Computed values

We ran DFT (LDA) on BeCdSi2P4 (I-4, #82) and found that its calculated E_gap is 1.28 eV.
When GePb2SiC3Sn (P1, #1) is calculated with PET-OMat-S (machine-learned potential), the B0 is 85 GPa.